According to PBEsol ΔSCF on r²SCAN+rVV10 geometries, a surface O atom (bonded to H and Si; accepting an H bond from O, donating an H bond to O; 0.3 Å below the surface's top heavy atom; one of 5 alike) of α-quartz SiO2(10-10) with 7.6 vicinal silanols per nm² (remark: its lab check passed, but had no case like this) has an O 1s core ionization energy (vacuum-level reference, calibrated using one measured peak) of 538.85 eV and an O 1s CLS relative to the substrate component of 0.77 eV. At the r²SCAN ΔSCF on r²SCAN+rVV10 geometries level, an O atom (in C5H7O2; bonded to C, and to Hf of the surface) of reacted acetylacetone (enol) (split into C5H7O2 (on Hf) and H (on O)) on hydroxylated m-HfO2(001) at a bridging OH coverage of 7.6 nm⁻² (coverage 0.95 per nm²) (remark: its lab check passed, but had no case like this; other products may be lower) shows an O 1s core-level binding energy (CLBE, from the surface's pre-adsorption vacuum level, aligned to one measured peak) of 536.41 eV, an O 1s CLS relative to the substrate component of 1.11 eV, an O 1s initial-state shift vs. the substrate line of 0.39 eV and a core-hole screening contribution to the O 1s BE shift relative to the substrate signal of 0.72 eV. At the PBEsol ΔSCF on r²SCAN+rVV10 geometries level, an O atom (bonded to O and Al of the surface) of adsorbed atomic O on amorphous Al2O3 with 7.2 F per nm² (coverage 0.90 per nm²) (remark: its lab check passed, but had no case like this; one small patch, and a learned potential made the glass; the surface is metastable, as it has a lower form; a bond of the surface opens; less sure, as electrons probably drifted into a level that the hole pulls down) shows an O 1s core-level binding energy (CLBE, from the surface's pre-adsorption vacuum level, aligned to one measured peak) of 538.70 eV and an O 1s CLS relative to the substrate component of 0.96 eV.